First-principles data

We ran HSE06 on r2SCAN+rVV10 geometries on polar orthorhombic (space group No. 29) HfO₂ co-substituted with Y (3.12% of cation sites) and Sc (3.12% of cation sites) plus compensating O-site vacancies (1.56% of O sites) (0 GPa, Hf₃₀YScO₆₃ quasirandom supercell, single configuration) (remark: not checked against measurements) and found that its calculated band gap (counting any defect levels) is 5.1 eV. We ran LDA on vacancy-compensated Y-doped ZrO₂ in the antipolar Pbca structure, 6.25% Y on cation sites, 1.56% V_O on O sites (epitaxial constraint: polar phase (111), biaxial strain -3%, orientation of lowest energy for this phase, 1 SQS, Zr₃₀Y₂O₆₃) (remark: not checked against measurements) and found that its calculated band gap (counting any defect levels) is 3.2 eV. When h-BN-like GaN with 4.17% Lu substitution on the cation sublattice, layers constrained to be planar (0 GPa, Ga₄₆Lu₂N₄₈ quasirandom supercell, single configuration) is calculated with r2SCAN (remark: the same calculation in HSE06 missed its lab check), the calculated band gap (counting any defect levels) is 1.8 eV. When layered h-GaN (constrained flat) with 12.5 cat.% Zn and charge-compensating nitrogen vacancies (4.17% of N sites) (0 GPa, Ga₄₂Zn₆N₄₆ quasirandom supercell, single configuration) is calculated with HSE06 on r2SCAN+rVV10 geometries (remark: this method missed its lab check), the calculated band gap (counting any defect levels) is 1.2 eV. When La-substituted wurtzite GaN (16.7% cation-site substitution) ((0001) film, -3% biaxial strain, one Ga₄₀La₈N₄₈ SQS) is calculated with HSE06 on r2SCAN+rVV10 geometries (remark: this method missed its lab check), the calculated band gap (counting any defect levels) is 2.5 eV. When Hf₀.₅Zr₀.₅O₂:(Sc,Ta) in the polar Pca2₁ phase, on 6.25% and 6.25% of cation sites respectively (zero stress, single Hf₁₄Zr₁₄Sc₂Ta₂O₆₄ SQS, homogeneous polarization switching via the tetragonal phase) is calculated with HSE06 on r2SCAN+rVV10 geometries, the calculated band gap (at the transition state) is 5.5 eV. When rutile TiO2 ((110) film at +0.5% biaxial strain, space group Imma) is calculated with DD-PBE0 on r2SCAN+rVV10 geometries (remark: not checked against measurements; its symmetry isn't settled), the calculated band gap is 3.0 eV. We ran LDA on h-BN-like Al₀.₆₇Sc₀.₃₃N with 8.33% B substitution on the cation sublattice, layers constrained to be planar (lattice-matched in plane to wurtzite (0001), biaxially strained by -1%, one SQS supercell (Al₂₈Sc₁₆B₄N₄₈)) (remark: the same calculation in HSE06 missed its lab check) and found that its calculated band gap (counting any defect levels) is 1.4 eV.